Calculated properties

Q: What does DD-PBE0 on HSE06 geometries give for tungsten incorporated on the hafnium sublattice neighboring an oxygen vacancy in HfZrO4 (hafnium zirconate) (Pc, No. 7) (polar orthorhombic phase, Hf and Zr in alternate (001) planes, charge -1, spin 1/2, on the O site with 1 Hf and 2 Zr at a mean 2.11 Å, about C1 symmetry, nucleus: Zr with 7 O at 2.03 to 2.32 Å, 3.44 Å from the atom with the most spin) (remark: hardly checked against measurements for such a metal; this charge is never the stable one; the ground state is unsure; the isotropic part lacks core polarization)?
A: The ⁹¹Zr dipolar hyperfine term T (A∥ = a_iso + 2T) is 0.37 MHz.